First-principles data

encounter complex of AlH(CH3)2 and (CH3)2NNH2 in the gas-phase protolysis yielding Al(CH3N(CH3)NH)(CH3)2 and H2, spin-zero state; ωB97X-D3(BJ); internuclear distance R(H–H) of the bond created by the reaction: 2.19 Å; Mayer bond index for the H-H bond formed by the reaction: 0.03
product complex of the gas-phase protolysis TaH2(CH3O)Cp2 + CH3OH → TaH(CH3O)2Cp2 + H2, spin-zero state; ωB97X-D3(BJ); internuclear distance R(H–H) of the bond created by the reaction: 0.76 Å; Mayer bond index for the H-H bond formed by the reaction: 0.97
entrance-channel complex of the gas-phase GeH2(OH)2 + H2O → GeH(OH)3 + H2 protolysis, spin-zero state; ωB97X-D3(BJ); internuclear distance R(H–H) of the bond created by the reaction: 3.12 Å; Mayer bond index for the H-H bond formed by the reaction: 0.00